SevenNet-l3i5 (machine-learned potential) gives AlZnDy [No. 189] a bulk modulus K of 70 GPa.